First-principles data

[rev-vdW-DF2] tetragonal intermetallic Ba2Rh3IrSn4 (P-4m2), neutral interstitial Ir, 30-atom cell: electronic density of states near the Fermi level (within about 0.4 eV) = 0.621 states/eV per atom
[HSEsol] MoWVSnS8 (Cm): electronic density of states near the Fermi level (within about 0.4 eV) = 0.137 states/eV per atom, spin polarization around the Fermi energy = 36.37 %, maximum site-projected spin moment = 1.268 μ_B
[r2SCAN] cubic strontium aluminum oxide Sr3AlO (Pm-3m): electronic density of states near the Fermi level (within about 0.4 eV) = 0.658 states/eV per atom, G_VRH = 22.07 GPa, E_Hill = 56.59 GPa, C11 = 57.66 GPa, C12 = 35.96 GPa, C44 = 35.39 GPa
[HSE12] Zr5TiZn6 (Cmmm): electronic density of states near the Fermi level (within about 0.4 eV) = 0.272 states/eV per atom
[vdW-DF3-opt1] monoclinic VMoS3Se (Cm): electronic density of states near the Fermi level (within about 0.4 eV) = 0.552 states/eV per atom
[PBEsol] hexagonal yttrium aluminum antimonide Y6AlSb2 (P-62m), neutral interstitial C, 27-atom cell: electronic density of states near the Fermi level (within about 0.4 eV) = 1.198 states/eV per atom
[HSE06] Ca2MgPd3As4 (P-4m2): electronic density of states near the Fermi level (within about 0.4 eV) = 0.302 states/eV per atom
[PBEsol] tetragonal intermetallic LaAu5Ga2Sn (P4/mmm): electronic density of states near the Fermi level (within about 0.4 eV) = 0.394 states/eV per atom
[HSE06] tetragonal intermetallic Sr2Pt4Zn3In (P-4m2), Ga on the In site, 1 in 4: electronic density of states near the Fermi level (within about 0.4 eV) = 0.297 states/eV per atom
[rSCAN] TiRh7 (Fm-3m), neutral Ti vacancy, 32-atom cell: electronic density of states near the Fermi level (within about 0.4 eV) = 1.010 states/eV per atom
[r2SCAN] tetragonal intermetallic Hf2Ni9Al (P4/mmm), neutral Al vacancy, 48-atom cell: electronic density of states near the Fermi level (within about 0.4 eV) = 0.565 states/eV per atom, spin polarization around the Fermi energy = -38.14 %, M_tot per cell = 4.504 μ_B, maximum site-projected spin moment = 0.491 μ_B
[vdW-DF-cx] NbRhCu4 (F-43m), Ir substituting for Rh, 1 in 4: electronic density of states near the Fermi level (within about 0.4 eV) = 0.408 states/eV per atom
[r2SCAN+SOC] trigonal intermetallic Au7CuSn8 (P-3m1), neutral Au vacancy (site 2 of 4), 48-atom cell: electronic density of states near the Fermi level (within about 0.4 eV) = 0.346 states/eV per atom
[r2SCAN] Nb3SiC (Cmcm): electronic density of states near the Fermi level (within about 0.4 eV) = 0.418 states/eV per atom
[LDA] orthorhombic intermetallic Sr2Au3Zn4Al (C222), Hg on the Au site (5-fold site), 1 in 9: electronic density of states near the Fermi level (within about 0.4 eV) = 0.450 states/eV per atom
[r2SCAN] tetragonal intermetallic TaCu3Zn2 (P4/mmm), neutral Zn-on-Cu antisite defect (14-fold site), 24-atom cell: electronic density of states near the Fermi level (within about 0.4 eV) = 0.366 states/eV per atom
[PBEsol] cubic strontium titanium tantalum oxide Sr2TiTaO6 (Fm-3m), La on the Sr site, 1 in 8: electronic density of states near the Fermi level (within about 0.4 eV) = 0.234 states/eV per atom
[LDA] hexagonal hafnium diboride, W on the Hf site, 1 in 8: electronic density of states near the Fermi level (within about 0.4 eV) = 0.160 states/eV per atom
[r2SCAN] Ba7Al13 (P-3m1), Sr substituting for Ba (site 2 of 4), 1 in 14: electronic density of states near the Fermi level (within about 0.4 eV) = 0.433 states/eV per atom
[LDA (VWN)] rhombohedral calcium palladium silicide Ca2Pd3Si (R-3m): electronic density of states near the Fermi level (within about 0.4 eV) = 0.379 states/eV per atom
[HSE06] hexagonal intermetallic La2CuAl3 (P63/mmc), neutral Al vacancy, 36-atom cell: electronic density of states near the Fermi level (within about 0.4 eV) = 0.468 states/eV per atom
[HSE06] hexagonal titanium aluminum tin carbide Ti4AlSnC2 (P-6m2), neutral Al vacancy, 32-atom cell: electronic density of states near the Fermi level (within about 0.4 eV) = 0.392 states/eV per atom
[vdW-DF3-opt2] monoclinic MoPAs (C2/m): electronic density of states near the Fermi level (within about 0.4 eV) = 0.326 states/eV per atom
[r2SCAN-L] orthorhombic intermetallic MoCuAl2 (Cmmm), neutral interstitial N, 32-atom cell: electronic density of states near the Fermi level (within about 0.4 eV) = 0.374 states/eV per atom
[PBEsol] orthorhombic intermetallic CoPtNi4 (Cmmm): electronic density of states near the Fermi level (within about 0.4 eV) = 1.364 states/eV per atom, spin polarization around the Fermi energy = -62.90 %, G_VRH = 114.2 GPa, E_Hill = 295.0 GPa, maximum site-projected spin moment = 1.768 μ_B, Poisson's ratio νH in the Hill approximation = 0.292
[LDA] triclinic Ti2CN (P-1), O on the C site (site 1 of 2), 1 in 6: electronic density of states near the Fermi level (within about 0.4 eV) = 0.362 states/eV per atom
[rMS-RPBEl] W3Pt11 (Pm): electronic density of states near the Fermi level (within about 0.4 eV) = 0.703 states/eV per atom
[r2SCAN] cubic tantalum(IV) carbide: electronic density of states near the Fermi level (within about 0.4 eV) = 0.304 states/eV per atom
[HISS] tetragonal yttrium iron boride YFeB (P4/nmm): electronic density of states near the Fermi level (within about 0.4 eV) = 0.403 states/eV per atom, spin polarization around the Fermi energy = 6.51 %, maximum site-projected spin moment = 2.416 μ_B
[HSE06] rhombohedral barium hafnium sulfide BaHf4S8 (R-3m), N on the S site (site 2 of 2), 1 in 16: electronic density of states near the Fermi level (within about 0.4 eV) = 0.254 states/eV per atom
[HSE12s] rhombohedral intermetallic Ta4Nb3 (R-3m): electronic density of states near the Fermi level (within about 0.4 eV) = 1.176 states/eV per atom
[PBEsol] La2RhCo3As4 (C222): electronic density of states near the Fermi level (within about 0.4 eV) = 0.623 states/eV per atom, spin polarization around the Fermi energy = 4.88 %, maximum site-projected spin moment = 0.720 μ_B